compound & theory & remark & result \\
\hline
V adatom on W(100) & transition-state theory on PBEsol with r²SCAN+rVV10's prefactor & the same calculation in r2SCAN+rVV10 missed its lab check on barriers & rate per path of hopping in the easiest direction (25 °C) 1.8e-10 s⁻¹; rate per path of hopping in the easiest direction (100 °C) 6.5e-06 s⁻¹; rate per path of hopping in the easiest direction (250 °C) 1.0 s⁻¹; rate per path of hopping in the easiest direction (400 °C) 760 s⁻¹ \\
isolated Bi adatom on clean, distorted cubic TaN(100) & transition-state theory on rev-vdW-DF2 & the same calculation in r2SCAN+rVV10 missed its lab check on barriers; a soft, vacancy-free slab, unlike the real crystal & rate per path of hopping in the easiest direction (25 °C) 380000 s⁻¹; rate per path of hopping in the easiest direction (100 °C) 7.3e+06 s⁻¹; rate per path of hopping in the easiest direction (250 °C) 2.1e+08 s⁻¹; rate per path of hopping in the easiest direction (400 °C) 1.4e+09 s⁻¹ \\
isolated Co atom adsorbed on Rh(111) covered by two pseudomorphic Cu overlayers & transition-state theory on RPBE with PBEsol's prefactor & not checked against measurements; the added element's arrangement is assumed; only a scale, as the barrier is under 3 kT & rate per path of hopping in the easiest direction (25 °C) 8e+11 s⁻¹; rate per path of hopping in the easiest direction (100 °C) 1e+12 s⁻¹; rate per path of hopping in the easiest direction (250 °C) 1.4e+12 s⁻¹; rate per path of hopping in the easiest direction (400 °C) 1.7e+12 s⁻¹ \\
adsorbed Os monomer on ML 1T-ZrS2 & transition-state theory on HSE06//r²SCAN+rVV10 & the same calculation in r2SCAN+rVV10 missed its lab check on barriers; assumes that the spin changes freely along the path; the prefactor is assumed, and may be tenfold off & rate per path of hopping in the easiest direction (25 °C) 0.0013 s⁻¹; rate per path of hopping in the easiest direction (100 °C) 2.3 s⁻¹; rate per path of hopping in the easiest direction (250 °C) 13000 s⁻¹; rate per path of hopping in the easiest direction (400 °C) 1.6e+06 s⁻¹ \\
adsorbed Au monomer on ML 1T-SnS2 & transition-state theory on r²SCAN+rVV10 & this method missed its lab check on barriers; may depend on the cell and k-mesh & rate per path of hopping in the easiest direction (25 °C) 120 s⁻¹; rate per path of hopping in the easiest direction (100 °C) 17000 s⁻¹; rate per path of hopping in the easiest direction (250 °C) 4.8e+06 s⁻¹; rate per path of hopping in the easiest direction (400 °C) 1.1e+08 s⁻¹ \\
single Co adatom on Ta(110) with Au in a quarter of its top layer & transition-state theory on r²SCAN+rVV10 & not checked against measurements; the added element's arrangement is assumed & rate per path of hopping in the easiest direction (25 °C) 0.020 s⁻¹; rate per path of hopping in the easiest direction (100 °C) 15 s⁻¹; rate per path of hopping in the easiest direction (250 °C) 28000 s⁻¹; rate per path of hopping in the easiest direction (400 °C) 1.8e+06 s⁻¹ \\
a single C adatom on Mo(100) & transition-state theory on RPBE with PBEsol's prefactor & the same calculation in r2SCAN+rVV10 missed its lab check on barriers; probably depends on the cell's size & rate per path of hopping in the easiest direction (25 °C) 1.4e-16 s⁻¹; rate per path of hopping in the easiest direction (100 °C) 9e-11 s⁻¹; rate per path of hopping in the easiest direction (250 °C) 0.00039 s⁻¹; rate per path of hopping in the easiest direction (400 °C) 1.9 s⁻¹ \\
single Pt atom adsorbed on the Ir(111) surface at a biaxial tensile strain of 3% & transition-state theory on RPBE with r²SCAN+rVV10's prefactor & not checked against measurements & rate per path of hopping in the easiest direction (25 °C) 4e+07 s⁻¹; rate per path of hopping in the easiest direction (100 °C) 3.6e+08 s⁻¹; rate per path of hopping in the easiest direction (250 °C) 4.5e+09 s⁻¹; rate per path of hopping in the easiest direction (400 °C) 1.8e+10 s⁻¹ \\
Na adatom on Pd(100) & transition-state theory on r²SCAN+rVV10 with PBEsol's prefactor & this method missed its lab check on barriers; the slab's magnetism may be an artefact & rate per path of hopping in the easiest direction (25 °C) 7.4e+09 s⁻¹; rate per path of hopping in the easiest direction (100 °C) 2.3e+10 s⁻¹; rate per path of hopping in the easiest direction (250 °C) 8.6e+10 s⁻¹ \\
single Cr adatom on one-layer MoTe2 & transition-state theory on r²SCAN+rVV10 & this method missed its lab check on barriers; the program warned about an electronic state & rate per path of hopping in the easiest direction (25 °C) 6.1e+08 s⁻¹; rate per path of hopping in the easiest direction (100 °C) 3.6e+09 s⁻¹; rate per path of hopping in the easiest direction (250 °C) 2.8e+10 s⁻¹; rate per path of hopping in the easiest direction (400 °C) 8.7e+10 s⁻¹ \\
single Ga adatom on uncoated AlN(10-10) & transition-state theory on PBEsol with r²SCAN+rVV10's prefactor & the same calculation in r2SCAN+rVV10 missed its lab check on barriers & rate per path of hopping in the easiest direction (25 °C) 2.9e+10 s⁻¹; rate per path of hopping in the easiest direction (100 °C) 6.9e+10 s⁻¹ \\
single Sn_ad on clean Al2O3(0001) (α phase) & transition-state theory on rev-vdW-DF2 with r²SCAN+rVV10's prefactor & the same calculation in r2SCAN+rVV10 missed its lab check on barriers & rate per path of hopping in the easiest direction (25 °C) 2.9e+06 s⁻¹; rate per path of hopping in the easiest direction (100 °C) 4e+07 s⁻¹; rate per path of hopping in the easiest direction (250 °C) 8e+08 s⁻¹; rate per path of hopping in the easiest direction (400 °C) 4.2e+09 s⁻¹ \\
single W adatom on Cu(111) with Au in a quarter of its top layer & transition-state theory on r²SCAN+rVV10 & not checked against measurements; the added element's arrangement is assumed & rate per path of hopping in the easiest direction (25 °C) 6.1e+08 s⁻¹; rate per path of hopping in the easiest direction (100 °C) 2.9e+09 s⁻¹; rate per path of hopping in the easiest direction (250 °C) 1.8e+10 s⁻¹; rate per path of hopping in the easiest direction (400 °C) 4.7e+10 s⁻¹ \\
a single Pb adatom on bare InP(110) & transition-state theory on HSE06//r²SCAN+rVV10 with r²SCAN+rVV10's prefactor & the same calculation in r2SCAN+rVV10 missed its lab check on barriers & rate per path of hopping in the easiest direction (25 °C) 170000 s⁻¹; rate per path of hopping in the easiest direction (100 °C) 4.1e+06 s⁻¹; rate per path of hopping in the easiest direction (250 °C) 1.6e+08 s⁻¹; rate per path of hopping in the easiest direction (400 °C) 1.2e+09 s⁻¹ \\
a single Ti adatom on Ru(0001) under 1.5% of biaxial compression & transition-state theory on PBEsol with r²SCAN+rVV10's prefactor & not checked against measurements & rate per path of hopping in the easiest direction (25 °C) 1.4e+06 s⁻¹; rate per path of hopping in the easiest direction (100 °C) 2.8e+07 s⁻¹; rate per path of hopping in the easiest direction (250 °C) 8e+08 s⁻¹; rate per path of hopping in the easiest direction (400 °C) 5.2e+09 s⁻¹ \\
a single Al adatom on bare rutile TiO2(110) & transition-state theory on rev-vdW-DF2 with r²SCAN+rVV10's prefactor & the same calculation in r2SCAN+rVV10 missed its lab check on barriers; the adatom is metastable, as it's lower once it enters or rearranges the surface; depends on the slab's thickness & rate per path of hopping in the easiest direction (25 °C) 5.3e+06 s⁻¹; rate per path of hopping in the easiest direction (100 °C) 1.5e+08 s⁻¹; rate per path of hopping in the easiest direction (250 °C) 7e+09 s⁻¹; rate per path of hopping in the easiest direction (400 °C) 6e+10 s⁻¹ \\
a single Mn adatom on bare GaAs(110) & transition-state theory on HSE06//r²SCAN+rVV10 with r²SCAN+rVV10's prefactor & the same calculation in r2SCAN+rVV10 missed its lab check on barriers & rate per path of hopping in the easiest direction (25 °C) 200000 s⁻¹; rate per path of hopping in the easiest direction (100 °C) 5.3e+06 s⁻¹; rate per path of hopping in the easiest direction (250 °C) 2.2e+08 s⁻¹; rate per path of hopping in the easiest direction (400 °C) 1.7e+09 s⁻¹ \\
a single Pt adatom on Si(111), with one H on each top Si atom & transition-state theory on rev-vdW-DF2 with r²SCAN+rVV10's prefactor & the same calculation in r2SCAN+rVV10 missed its lab check on barriers; it lies within the top layers, so is no ordinary adatom; the saddle lies beneath the surface & rate per path of hopping in the easiest direction (25 °C) 700000 s⁻¹; rate per path of hopping in the easiest direction (100 °C) 1.5e+07 s⁻¹; rate per path of hopping in the easiest direction (250 °C) 5e+08 s⁻¹; rate per path of hopping in the easiest direction (400 °C) 3.5e+09 s⁻¹ \\
single Mn adatom on uncoated ZrN(100) & transition-state theory on RPBE with r²SCAN+rVV10's prefactor & the same calculation in r2SCAN+rVV10 missed its lab check on barriers; the program warned about an electronic state & rate per path of hopping in the easiest direction (25 °C) 84000 s⁻¹; rate per path of hopping in the easiest direction (100 °C) 3e+06 s⁻¹; rate per path of hopping in the easiest direction (250 °C) 1.8e+08 s⁻¹; rate per path of hopping in the easiest direction (400 °C) 1.7e+09 s⁻¹ \\
single Al adatom on monolayer h-BN under 3% of biaxial tension & transition-state theory on r²SCAN+rVV10 & this method missed its lab check on barriers; only a scale, as the barrier is under 3 kT & rate per path of hopping in the easiest direction (25 °C) 2.5e+11 s⁻¹; rate per path of hopping in the easiest direction (100 °C) 4.4e+11 s⁻¹; rate per path of hopping in the easiest direction (250 °C) 8.4e+11 s⁻¹; rate per path of hopping in the easiest direction (400 °C) 1.2e+12 s⁻¹ \\
a single C adatom on Au(111) & transition-state theory on r²SCAN+rVV10 & this method missed its lab check on barriers & rate per path of hopping in the easiest direction (25 °C) 8900 s⁻¹; rate per path of hopping in the easiest direction (100 °C) 600000 s⁻¹; rate per path of hopping in the easiest direction (250 °C) 7.5e+07 s⁻¹; rate per path of hopping in the easiest direction (400 °C) 1.1e+09 s⁻¹ \\
single gold adatom on aluminum (111) subjected to 1.5% in-plane biaxial compression & transition-state theory on RPBE with r²SCAN+rVV10's prefactor & not checked against measurements; only a scale, as the barrier is under 3 kT & rate per path of hopping in the easiest direction (250 °C) 1e+11 s⁻¹; rate per path of hopping in the easiest direction (400 °C) 1.8e+11 s⁻¹ \\
a single Cl adatom on monolayer WS2 & transition-state theory on PBEsol & the same calculation in r2SCAN+rVV10 missed its lab check on barriers; the prefactor is assumed, and may be tenfold off & rate per path of hopping in the easiest direction (25 °C) 3e+09 s⁻¹; rate per path of hopping in the easiest direction (100 °C) 1.8e+10 s⁻¹; rate per path of hopping in the easiest direction (250 °C) 1.4e+11 s⁻¹; rate per path of hopping in the easiest direction (400 °C) 4.8e+11 s⁻¹ \\
a single S adatom on bare CoSi2(111), ending in a Si-Co-Si trilayer & transition-state theory on RPBE with r²SCAN+rVV10's prefactor & the same calculation in r2SCAN+rVV10 missed its lab check on barriers & rate per path of hopping in the easiest direction (25 °C) 720000 s⁻¹; rate per path of hopping in the easiest direction (100 °C) 1.6e+07 s⁻¹; rate per path of hopping in the easiest direction (250 °C) 5.5e+08 s⁻¹; rate per path of hopping in the easiest direction (400 °C) 3.9e+09 s⁻¹ \\